Computed values

CH3CHCH3(a) → CH3CCH3(a) + H(a) on NiSi(111)-Ni/Si; rev-vdW-DF2 (remark: not checked against measurements); ΔrE for separately adsorbed species: 0.39 eV
the reaction MoOCl3* + Al* → MoOCl2* + AlCl* on Mo(110); rev-vdW-DF2 (remark: this method puts whole depositions too far uphill); ΔrE for separately adsorbed species: -0.01 eV
the gas-phase dissociative electron attachment e⁻ + SiMe2Ph → SiMe2 + Ph⁻; r²SCAN-D4//ωB97X-D3(BJ) (remark: not checked against measurements); thermochemical threshold at 0 K: 2.44 eV
Lu2Mo2C3 (C2/m, monoclinic), r2SCAN-relaxed structure, b < c < a; LAK + Boltzmann transport with a constant mean free path (remark: the same calculation in r2SCAN missed its lab check; the mean Hall coefficient's sign depends on the scattering that is assumed; so anisotropic that a polycrystal's value can lie far from the mean); ordinary Hall effect (OHE) coefficient averaged over orientations at 295 K (weak field, negative for electrons): 1.47 ×10⁻¹⁰ m³/C
diamond-cubic Ge, N_Ge-V_Ge pair, μ_tot(q = -1) = 0 μB, μ_tot(q = -2) = 1 μB; DD-r²SCAN (remark: the spin is unsure; depends on the cell's size); charge-state transition level (-1/-2) referenced to the VBM: 0.37 eV; charge-state transition level (-1/-2) under the CBM: 0.34 eV
InCp adsorbed on hydroxylated α-Al2O3(0001), with 15.3 bridging OH per nm², molecular adsorption, coverage 0.73 nm⁻²; rev-vdW-DF2//r²SCAN+rVV10 (remark: not checked against measurements); adsorption energy E_ads (negative = exothermic): -0.49 eV
O-site vacancy in amorphous quaternary In–Ga–Zn–O, In:Ga:Zn = 1:3:6, N = 154 atoms, sample 4; r²SCAN + transition-state theory (remark: a learned potential made the glass; not checked against measurements; corrected for the glass's own relaxation); Ea(D) of the defect (q = +2, 100–400 °C): 1.05 eV; log D0 (base 10, D0 in cm²/s) from the Arrhenius relation D = D0 exp(-Ea/kT), q = +2, 100 to 400 °C: -1.0
Sc3As2 (Pnma, orthorhombic), r²SCAN geometry, b < a < c setting; HSE06; ballistic-limit conductance per cross-sectional area, current crossing the (001) plane: 0.159 ×10¹⁵ S/m²; ballistic-limit conductance per cross-sectional area, current crossing the (100) plane: 0.123 ×10¹⁵ S/m²; ballistic-limit conductance per cross-sectional area, current crossing the (010) plane: 0.351 ×10¹⁵ S/m²; ballistic-limit conductance per cross-sectional area, current crossing the (110) plane: 0.314 ×10¹⁵ S/m²; ballistic-limit conductance per cross-sectional area, current crossing the (101) plane: 0.137 ×10¹⁵ S/m²; ballistic-limit conductance per cross-sectional area, current crossing the (011) plane: 0.343 ×10¹⁵ S/m²
a free-standing (111) film of 5 cation layers cut from monoclinic (P21/c) ZrO2, with 5 H2O taken up on each face per 49 Å² cell; PBEsol on r²SCAN+rVV10 geometries (remark: the same calculation in r2SCAN+rVV10 missed its lab check); surface energy (mean of both faces, relative to the crystal and free H2O at 0 K): -0.53 J m⁻²; energy of adsorption on the initially bare film, per H2O (negative when energetically favoured): -1.117 eV
CH3CH(CH3)CH2C(CH3)CH3* → CH3CH(CH3)CHC(CH3)CH3* + H* on Ru(10-11); r²SCAN+rVV10//rev-vdW-DF2 (remark: the same calculation in rev-vdW-DF2 missed its lab check); transition-state energy relative to the adsorbed reactant: 0.01 eV
perovskite SrHfO3 with 1 N for O and 1 F for O in 8 formula units, lowest arrangement found, stress-free, space group P1; r²SCAN+rVV10 (remark: not checked against measurements); nitrogen character of the valence-band-edge states: 0.48; oxygen character of the valence-band-edge states: 0.36; hafnium character of the valence-band-edge states: 0.09; strontium character of the valence-band-edge states: 0.06; CBM Hf fraction: 0.83; CBM Sr fraction: 0.11
free-standing HfO2 slab (parent phase: tetragonal P42/nmc, orientation: (101), cation layers: 5), indexed with a = 3.6 Å, b = 3.6 Å, c = 5.2 Å, coverage of 3 H2O per 45 Å² on each surface; LDA on r²SCAN+rVV10 geometries (remark: not checked against measurements; it may have no barrier to the lower form; sensitive to the arrangement of H; only metastable); magnitude of the vacuum potential step across the slab: 0.00 eV